First-principles data

We ran MS-PBEl on the (11-20) facet of AlCaCu₂ (space group R3m) (film thickness 10.4 Å) and found that its work function Φ is 3.64 eV.
We ran LDA on a neutral O interstitial in Al8NP7 (space group P-4m2) (64-atom cell, from the pure elements) (remark: doubtful: it includes the strain energy of another functional's geometry) and found that its ΔE_f is -2.71 eV.
When In₄MgMnSe₈ (space group R3m) is calculated with HSE06 (remark: not the ground state), the maximum spin magnetic moment on a single atom is 4.585 μB.
We ran HSE06 on ordered Nb₃Te₀.₅S₀.₅ (space group Pm-3) and found that its E_f is -0.24 eV atom⁻¹.
When the (001) facet of GaH₂K (space group Cmcm) (film thickness 9.0 Å) is calculated with PET-OMat-S (machine-learned potential), the surface energy γ is 0.45 J/m^2.
We ran PBEsol on IrNi₂PtSc₂ (space group C2/m) and found that its density of states within about 0.4 eV of the Fermi energy is 0.878 states/eV per atom, its arithmetic mean of the Voigt and Reuss shear moduli is 79.36 GPa, its VRH-averaged elastic modulus E is 209.1 GPa, its maximum zone-centre vibrational frequency of the computational cell is 331.5 cm⁻¹, its Poisson's ratio ν_H in the Hill approximation is 0.318 and its polycrystalline longitudinal sound velocity is 5.181 km/s.
We ran PBEsol+U on Cu substituting for Pb in β-PbO2 (space group P42/mnm) (1 in 8) (remark: doubtful) and found that its net magnetic moment of the simulation cell (spin only) is 0.991 μB and its maximum spin magnetic moment on a single atom is 0.262 μB.
We ran r2SCAN on a ruthenium dopant on a cobalt site (site 2 of 3) in Co₄Mn₃Pt (space group P-4m2) (1 of 16 replaced) (remark: doubtful: the cells may be in different spin or electronic states, so their differences needn't come from the stated change) and found that its substitution energy is 0.64 eV.
When the (110) facet of Co₄Rh (space group I4/mmm) (film thickness 5.4 Å) is calculated with HSE06 (remark: doubtful: the cells may be in different spin or electronic states, so their differences needn't come from the stated change), the magnetic moment is 1.81 μ_B/atom.
When HfTi2Al2 (space group P4/mbm) is calculated with r2SCAN, the theoretical band gap E_g is 0.00 eV.
We ran PBEsol on a neutral vacancy on the selenium sublattice (site 1 of 3) in PtSc₆Se₅ (space group C2/m) (supercell of 36 atoms) and found that its density of states within about 0.4 eV of the Fermi energy is 0.555 states/eV per atom.
We ran HSE06 on a hafnium dopant on a tantalum site (15-fold site) in CGaTa₃ (space group Cmcm) (1 of 18 replaced) (remark: doubtful: it includes the strain energy of another functional's geometry) and found that its substitution energy is -0.23 eV.
We ran LDA on ordered Si₁.₅Ge₀.₅C (space group Cm) (remark: doubtful: it includes the strain energy of another functional's geometry) and found that its E_f is 0.28 eV atom⁻¹.
We ran HSE06 on MnFe5Co6 (space group Immm) and found that its density of states within about 0.4 eV of the Fermi energy is 0.123 states/eV per atom, its electron spin polarization in an energy window around E_F is 86.10 % and its maximum spin magnetic moment on a single atom is 3.669 μB.
We ran HSEsol on Cd₂HgS₄Sn (space group I-4) and found that its theoretical band gap E_g is 1.47 eV.
When Cs₂I₆Th (space group P-3m1) is calculated with HSE06, the unit-cell edge length a is 8.622 angstrom and the cell parameter along the c axis is 7.155 angstrom.